Calculated properties

zinc oxide, As_{Zn} center, net magnetization 1 μB (q = +2), 0 μB (q = +1); DD-r²SCAN (remark: one charge is never the lowest (negative U); one vibration describes it poorly; such values missed their lab check); mean number of phonons emitted (Huang–Rhys factor) on relaxing in charge state +2 from the charge +1 geometry 31; effective phonon energy at charge +2, +2/+1 configuration coordinate 43 meV; mean number of phonons emitted (Huang–Rhys factor) on relaxing in charge state +1 from the charge +2 geometry 46; effective phonon energy at charge +1, +2/+1 configuration coordinate 30 meV
wurtzite beryllium oxide, F_{O} center, total magnetic moment 1 μB for q = -2 and 0 μB for q = -3, metastable configuration at q = -2; HISS (remark: it has rearranged away from the named sites; one charge is never the lowest (negative U); one vibration describes it poorly; such values missed their lab check); mean number of phonons emitted (Huang–Rhys factor) on relaxing in charge state -2 from the charge -3 geometry 45; effective phonon energy at charge -2, -2/-3 configuration coordinate 49 meV; mean number of phonons emitted (Huang–Rhys factor) on relaxing in charge state -3 from the charge -2 geometry 40; effective phonon energy at charge -3, -2/-3 configuration coordinate 50 meV; PL FWHM (0 K, hole capture, initial charge -3) 0.65 eV
quartz (silica) in P3_221, No. 154, Vac_{O}–Mg_{Si}, total magnetic moment 0 μB for q = 0 and 1 μB for q = -1, metastable configuration at q = 0; DD-r²SCAN (remark: it has rearranged away from the named sites; one vibration describes it poorly; such values missed their lab check); mean number of phonons emitted (Huang–Rhys factor) on relaxing in charge state 0 from the charge -1 geometry 93; effective phonon energy at charge 0, 0/-1 configuration coordinate 25 meV; mean number of phonons emitted (Huang–Rhys factor) on relaxing in charge state -1 from the charge 0 geometry 85; effective phonon energy at charge -1, 0/-1 configuration coordinate 34 meV; luminescence band width at 0 K for capture of an electron by the defect with charge 0 0.65 eV; PL FWHM (0 K, hole capture, initial charge -1) 0.70 eV
beta-gallium(III) oxide, Vac_{O}–N_{O}, O sites: CN = 3 to Ga, d_avg = 1.91 Å, and CN = 4 to Ga, d_avg = 2.01 Å, M = 0 μB (q = +1), 1 μB (q = 0), metastable at q = +1; DD-r²SCAN (remark: one charge is never the lowest (negative U); one vibration describes it poorly; from an extrapolated curve; such values missed their lab check); mean number of phonons emitted (Huang–Rhys factor) on relaxing in charge state 0 from the charge +1 geometry 95
4H-silicon carbide, Vac_{C}–Si_{C}, C_k–C_k site pair, M(q = -1) = 1 μ_B, M(q = -2) = 0 μ_B; DD-r²SCAN (remark: the same atoms are lower as another defect; it has rearranged away from the named sites; one vibration describes it poorly; such values missed their lab check); mean number of phonons emitted (Huang–Rhys factor) on relaxing in charge state -1 from the charge -2 geometry 12; effective phonon energy at charge -1, -1/-2 configuration coordinate 39 meV; mean number of phonons emitted (Huang–Rhys factor) on relaxing in charge state -2 from the charge -1 geometry 25; effective phonon energy at charge -2, -1/-2 configuration coordinate 31 meV
HZO in Pc, No. 7, H_{i}–F_{O}, at an O site coordinated by 1 Hf and 2 Zr (mean distance 2.11 Å), magnetic moment 1 μB in charge state -1 and 0 μB in charge state -2; r2SCAN (remark: one charge is never the lowest (negative U); one vibration describes it poorly; such values missed their lab check); mean number of phonons emitted (Huang–Rhys factor) on relaxing in charge state -1 from the charge -2 geometry 34; effective phonon energy at charge -1, -1/-2 configuration coordinate 30 meV; effective phonon energy at charge -2, -1/-2 configuration coordinate 29 meV